First-principles data

[r2SCAN with HSE06's shift] amorphous germanium-tellurium-sulfur (27 at.% Ge, 28 at.% Te and 45 at.% S) (remark: a learned potential made the glass): refractive index n at λ = 1550 nm = 2.611